formula & space group & functional & remark & maximum zone-center phonon frequency (no LO-TO splitting) [cm⁻¹] \\
\hline
cubic RuMoV₂ & Fm-3m & optB86b-vdW & without LO-TO splitting & 249 \\
cubic TiCa₆S₈ & Fm-3m & HSE06 & without LO-TO splitting & 296 \\
trigonal Cu₃TlO₂ & P-3m1 & r2SCAN & doubtful: it relaxed to a cell whose proportions differ from the given one's by over 8%; without LO-TO splitting & 608 \\
tetragonal PbAuNi₂ & P4/mmm & r2SCAN & without LO-TO splitting & 184 \\